SnGa24Ge5O48 (P2/m), (101) slab by r²SCAN → surface energy 0.88 J/m2